Simulation summary

r²SCAN+rVV10 run on NbPtS2Se2 (C2/m), on the lattice of TiPtS2Se2 finished: theoretical E_gap = 0.00 eV